Within r²SCAN, an O atom (bonded to 1 In, 1 Ga and 1 Zn; to 1 Ga and 2 Zn without the defect; 3.01 Å from the defect) at interstitial H (charge -1; as H on metal; nearest metals Zn at 1.6 Å, Zn at 1.7 Å, Ga at 3.7 Å, In at 3.8 Å and Zn at 3.9 Å) in low-density a-InGaZnO4 (ρ = 4.75 g/cm³) (remark: such values missed their lab check; a learned potential made the glass; usually not the lowest form at this charge; includes a lasting rearrangement of the glass; the sign means little, as η is near 1) is found to have a quadrupole coupling C_Q of ¹⁷O of -4.14 MHz and a field-gradient asymmetry η of 0.92.